compound & case & functional & remark & result \\
\hline
3C-SiC (F-43m) at a substitutional Cd doping level of 7.6×10²⁰/cm³ (1.56% of Si sites) & neutral dopants on a regular lattice, r2SCAN cell of the dopant-free crystal, SOC off & r²SCAN & not checked against measurements; one dopant per cell can't show mixed charge states & number of free carriers per dopant in the host's bands 0.00 \\
In2O3 (cubic, Ia-3) with a substitutional La content of 4.8×10²⁰/cm³ (1.56% of In lattice sites) & ordered array of neutral impurities, 6 nearest-neighbor O, pure host's r2SCAN lattice, local symmetry 2, spin-orbit coupling neglected & r²SCAN & not checked against measurements; another form is close in energy, and other methods may prefer it & number of free carriers per dopant in the host's bands 0.00 \\
α-Ga2O3 (R-3c) doped with Ti on 6.25% of the Ga sites (2.6×10²¹ cm⁻³) & neutral-dopant supercell, cell held at the pristine r2SCAN lattice, point symmetry 1 at the site, spin-orbit coupling omitted & TASK on r2SCAN geometries & not checked against measurements; another form is close in energy, and other methods may prefer it; one dopant per cell can't show mixed charge states & number of free carriers per dopant in the host's bands 0.00 \\
Ge-site-doped SiGe (F-43m) with 3.7×10²⁰ O atoms per cm³ (1.56% of that sublattice) & ordered alloy, periodic array of neutral dopants, at the undoped r2SCAN lattice, site symmetry mm2, no spin-orbit coupling & TASK on r2SCAN geometries & not checked against measurements; one dopant per cell can't show mixed charge states & number of free carriers per dopant in the host's bands 0.00 \\
ZnTe (F-43m) with In on 1.56% of the Zn sites (2.8×10²⁰ cm⁻³) & periodic array of neutral dopants, at the undoped r2SCAN+rVV10 lattice, no spin-orbit coupling & TASK on r2SCAN geometries & not checked against measurements; one dopant per cell can't show mixed charge states & number of free carriers per dopant in the host's bands 0.00 \\
P-4m2 InAlP2 doped with 3.4×10^20 cm^-3 Ge on P sites (1.56% substitution) & ordered alloy, neutral dopants in a periodic supercell, undoped r2SCAN lattice parameters, without SOC & r²SCAN & not checked against measurements; one dopant per cell can't show mixed charge states & number of free carriers per dopant in the host's bands 0.00 \\
2H-stacked MoTe2 (P63/mmc) in which selenium substitutes for 1% of the tellurium atoms (impurity density 2.6×10²⁰ cm⁻³) & periodically doped bulk layered solid, neutral dopants, cell held at the pristine r2SCAN+rVV10 size and shape, no spin-orbit interaction & LAK on r2SCAN+rVV10 geometries & not checked against measurements & number of free carriers per dopant in the host's bands 0.00 \\
HfS2 (P-3m1) with P on 2.08% of the S sites (6.2×10²⁰ cm⁻³) & periodically doped bulk layered solid, neutral dopants, cell held at the pristine r2SCAN+rVV10 size and shape, no spin-orbit interaction & TASK on r2SCAN+rVV10 geometries & not checked against measurements; one dopant per cell can't show mixed charge states & number of free carriers per dopant in the host's bands 0.00 \\
P-site-doped InP (F-43m) with 3.1×10²⁰ As atoms per cm³ (1.56% of that sublattice) & periodic dopant array, charge state q = 0, cell fixed to the undoped r2SCAN+rVV10 lattice, no SOC & r²SCAN & not checked against measurements & number of free carriers per dopant in the host's bands 0.00 \\
GaN (P63mc) with Mn on 2.78% of the Ga sites (1.2×10²¹ cm⁻³) & periodic array of neutral dopants, at the undoped r2SCAN lattice, site symmetry 3m, no spin-orbit coupling & r²SCAN & not checked against measurements; one dopant per cell can't show mixed charge states & number of free carriers per dopant in the host's bands 0.00 \\
β-Ga2O3 (C2/m) with substitutional Te_Ga at a concentration of 1.6×10²¹ cm⁻³ (4.17% of Ga sites) & ordered array of neutral impurities, 6 nearest-neighbor O, pure host's r2SCAN lattice, local symmetry Cs, spin-orbit coupling neglected & LAK on r2SCAN geometries & not checked against measurements; another form is close in energy, and other methods may prefer it; one dopant per cell can't show mixed charge states & number of free carriers per dopant in the host's bands 0.00 \\
2H-stacked WSe2 (P63/mmc) in which sulfur substitutes for 2.08% of the selenium atoms (impurity density 6.7×10²⁰ cm⁻³) & periodically doped bulk layered solid, neutral dopants, cell held at the pristine r2SCAN+rVV10 size and shape, no spin-orbit interaction & TASK on r2SCAN+rVV10 geometries & not checked against measurements & number of free carriers per dopant in the host's bands 0.00 \\
SrTiO3 in the cubic Pm-3m structure with 6.25% of the Ti atoms replaced by Ce (1.0×10²¹ cm⁻³) & neutral dopants on a regular lattice, r2SCAN cell of the dopant-free crystal, SOC off & HSE06 on r2SCAN geometries & not checked against measurements; forms that distort the whole host were lower & number of free carriers per dopant in the host's bands 0.00; calculated gap between the doped cell's filled and empty bands (at the sampled k-points) 3.410 eV \\
substitutionally Ge-doped Zn2SnO4 (P4122) (12.5% of Sn sites, 1.5×10²¹ cm⁻³) & neutral dopants on a regular lattice, r2SCAN cell of the dopant-free crystal, SOC off & TASK on r2SCAN geometries & not checked against measurements & number of free carriers per dopant in the host's bands 0.00 \\
In-site-doped InSb (F-43m) with 4.5×10²⁰ B atoms per cm³ (3.12% of that sublattice) & periodic dopant array, charge state q = 0, cell fixed to the undoped r2SCAN+rVV10 lattice, no SOC & LAK on r2SCAN geometries & not checked against measurements & number of free carriers per dopant in the host's bands 0.00 \\
AlSb (F-43m) at 6.25% O occupancy of the Sb site (1.1×10²¹ O atoms per cm³) & neutral-dopant supercell, cell held at the pristine r2SCAN+rVV10 lattice, point symmetry 3m at the site, spin-orbit coupling omitted & r²SCAN & not checked against measurements; one dopant per cell can't show mixed charge states & number of free carriers per dopant in the host's bands 0.00 \\
InGaZnO4 (R3m) with Ge on 25% of the Zn sites (3.1×10²¹ cm⁻³) & crystal with Ga and Zn in separate layers, periodic array of neutral dopants, at the undoped r2SCAN lattice, site symmetry m, no spin-orbit coupling & TASK on r2SCAN geometries & not checked against measurements; the host is distorted throughout the cell; one dopant per cell can't show mixed charge states & number of free carriers per dopant in the host's bands 0.00 \\
N-site-doped AlN (P63mc, [P]/([P]+[N]) = 2.78%, N_P = 1.3×10²¹ cm⁻³) & neutral dopants on a regular lattice, r2SCAN cell of the dopant-free crystal, SOC off & TASK on r2SCAN geometries & not checked against measurements & number of free carriers per dopant in the host's bands 0.00 \\
In-site-doped InP (F-43m) with 3.1×10²⁰ Ga atoms per cm³ (1.56% of that sublattice) & periodic dopant array, charge state q = 0, cell fixed to the undoped r2SCAN+rVV10 lattice, no SOC & r²SCAN & not checked against measurements & number of free carriers per dopant in the host's bands 0.00 \\
As-site-doped BAs (F-43m) with 5.7×10²⁰ O atoms per cm³ (1.56% of that sublattice) & periodic dopants (q = 0, site sym. mm2), undoped r2SCAN cell, w/o SOC & TASK on r2SCAN geometries & not checked against measurements; another form is close in energy, and other methods may prefer it; one dopant per cell can't show mixed charge states & number of free carriers per dopant in the host's bands 0.00 \\
InP (F-43m) at 6.25% Sc occupancy of the In site (1.2×10²¹ Sc atoms per cm³) & periodic dopant array, charge state q = 0, cell fixed to the undoped r2SCAN+rVV10 lattice, no SOC & HSE06 on r2SCAN geometries & not checked against measurements & number of free carriers per dopant in the host's bands 0.00; calculated band gap of the undoped host 1.389 eV; calculated gap between the doped cell's filled and empty bands (at the sampled k-points) 1.679 eV \\
SrTiO3 in the cubic Pm-3m structure with 6.25% of the Ti atoms replaced by Hf (1.0×10²¹ cm⁻³) & neutral dopants on a regular lattice, r2SCAN cell of the dopant-free crystal, SOC off & LAK on r2SCAN geometries & not checked against measurements; forms that distort the whole host were lower & number of free carriers per dopant in the host's bands 0.00 \\